Compound; System; Functional; Remark; Transition-state energy relative to that on the clean surface, both referenced to the gas phase [eV]
breakdown of RhCl(CO)* into RhCl* and CO* on an Rh(211) surface carrying a preadsorbed O layer of 15.0 atoms per nm²; 1.07 nm² cell; RPBE//rev-vdW-DF2; "the search may have missed a lower arrangement of the layer; it binds differently on the clean surface"; 3.55
the reaction Ir(EtCp)(chd)* → Ir(cyclo[CH2CHCHCHCHCH])(EtCp)* + H* on Ir(111) precovered with 5.6 NH per nm²; 1.61 nm² cell, chd: 1,3-cyclohexadiene; rev-vdW-DF2; "this method missed its lab check on clean surfaces' barriers; counts from the reactant's rearranged layer; the search may have missed a lower arrangement of the layer; it binds differently on the clean surface"; 1.07
ethyl-to-ethylidene step CpRu(CO)2Et* → CpRu(CO)2(CHCH3)* + H* on Ru(10-15) with a precoverage of 8.9 NH per square nanometre; 1.69 nm² cell; r²SCAN+rVV10//rev-vdW-DF2; "the same calculation in rev-vdW-DF2 missed its lab check on clean surfaces' barriers; it binds differently on the clean surface"; 1.29
step Si₂H₆* → SiH₃SiH₂* + H* on EtCp-precovered NiSi(111) (Ni/Si termination, 1.9 EtCp nm⁻²); 1.54 nm² cell; RPBE//rev-vdW-DF2; "it binds differently on the clean surface; the clean surface's cell may differ in width; the clean surface's value is doubtful"; 0.28
reaction MoCp(CO)2(NO)* + O* → Mo(CO)2(NO)* + cyclo[CH(O)CHCHCHCH]* on Mo(110) precovered with 11.4 O per nm²; 1.75 nm² cell; r²SCAN+rVV10//rev-vdW-DF2; "the same calculation in rev-vdW-DF2 missed its lab check on clean surfaces' barriers; the layer has a lower arrangement that the search missed; the layer rearranges into a higher form than its reference, and a lower one may exist; the path's real top is probably higher; the clean surface's value is doubtful; only an estimate, as no saddle converged; the clean surface's cell may differ in width"; 3.22
the reaction CoCp(CO)2* → Co(cyclo[CCHCHCHCH])(CO)2* + H* on Si-terminated CoSi2(111) precovered with 3.4 (Cp) per nm²; 1.49 nm² cell; rev-vdW-DF2; "this method missed its lab check on clean surfaces' barriers; the barrier may be far too high, as the path may not begin at the reactant's lowest pose; the surface itself rearranges; the layer rearranges into a higher form than its reference, and a lower one may exist; the search may have missed a lower arrangement of the layer; it binds differently on the clean surface"; 1.76
reaction Co(Me-amd)2* → Co(CH3NC(CH3)NCH2)(Me-amd)* + H* on Co/Si-terminated CoSi(100) precovered with 20.5 Co per nm²; 1.56 nm² cell, Me-amd: N,N'-dimethylacetamidinate; optB88-vdW//rev-vdW-DF2; "the same calculation in rev-vdW-DF2 missed its lab check on clean surfaces' barriers; the clean surface was searched harder than the layer; it binds differently on the clean surface"; -0.55